First-principles data

DFT-r2SCAN run on Hf2Nb3C2 (I4/mmm, No. 139) finished: magnetic moment = 0.00 μB per atom
r2SCAN+rVV10 run on pyrite-type CoPS finished: density = 5.17 g/cm³, energy above competing phases = 13 meV/atom, cohesive energy = 4.50 eV/atom; vs lab value: CoPS (pyrite-type derivative): density 5.08 g/cm³ (298 K, tetragonal, X-ray density)
DFT-r2SCAN run on Hf9Ga2C6 (P-31m, No. 162) finished: magnetic moment = 0.00 μB per atom
DFT-r2SCAN run on ZrMnAl (Cmcm), (001) surface finished: surface energy = 1.82 J/m²
DFT-r2SCAN run on SmNi4In (F-43m, No. 216) finished: bulk modulus = 143 GPa
DFT-r2SCAN run on Mn4Fe3CuAs4 (P4/nmm) finished: formation energy = -0.28 eV per atom
DFT-r2SCAN run on NiPt2Sn6 (P4bm, No. 100) finished: formation energy = -0.30 eV per atom
r2SCAN+U run on Be2NiMnAl2O8 (P21/c) (remark: the magnetic order is undecided) finished: largest atomic moment = 2.64 μB, magnetisation = 0.10 T, lead of parallel spins over the best other order = -7.5 meV per magnetic atom
DFT-HSE06 run on La2Hf2O7 pyrochlore finished: theoretical least direct gap = 5.96 eV, density = 7.95 g/cm³, energy above competing phases = -66 meV/atom; vs lab value: density 7.84 g/cm³ (pyrochlore)
DFT-r2SCAN run on MgHf3Zn2Al18 (Pmm2, No. 25) finished: shear modulus = 60 GPa, Young's modulus = 150 GPa
DFT-r2SCAN run on Fe3Al8 (C2/c, No. 15), (10-1) slab finished: adsorption energy of F by r2SCAN = -2.18 eV
r2SCAN+rVV10 run on NiCuIn3 (P3m1, No. 156), (11-20) slab, NSP calculation finished: surface energy = 1.02 J/m²
r2SCAN+rVV10 run on SrY2Se4 (Pnma, No. 62) finished: bulk modulus = 56 GPa
r2SCAN+U run on Ni4MnGe3O12 (R-3, No. 148) finished: volume = 9.6 Å³ per atom
DFT-r2SCAN run on Re24CuB32 (P-3m1), no spin finished: formation energy = -0.27 eV per atom
r2SCAN+rVV10 run on NaCaMgCo2Ge2 (P4/nmm, No. 129) finished: density = 4.13 g/cm³, energy above competing phases = 92 meV/atom, cohesive energy = 3.58 eV/atom, states at Fermi level = 0.37 per eV per atom
DFT-r2SCAN run on YAuS2 (R-3m) finished: formation energy = -1.50 eV per atom
HSE06 with spin-orbit coupling run on Zn2Be8PoTe9 (Pm) finished: narrowing of HSE06's band gap by spin-orbit coupling = 0.58 eV
DFT-r2SCAN run on CuAlO2 (Pna2_1, No. 33) finished: formation energy = -2.09 eV per atom
r2SCAN+U run on CuIrO2 (P6_3/mmc, No. 194), (10-11) slab finished: surface energy = 1.23 J/m²
r2SCAN+rVV10 run on Sr6Ru3O14 (P3) finished: volume = 15.1 Å³ per atom
DFT-r2SCAN run on Ba6ZnSnON (P2, No. 3) finished: magnetic moment = 0.00 μB per atom
DFT-r2SCAN run on NaY2S3 (P6_3/mmc, No. 194), (10-10) slab finished: work function = 2.85 eV
DFT-r2SCAN run on ZrAl2Ge (Pmma, No. 51), (111) slab finished: work function = 4.07 eV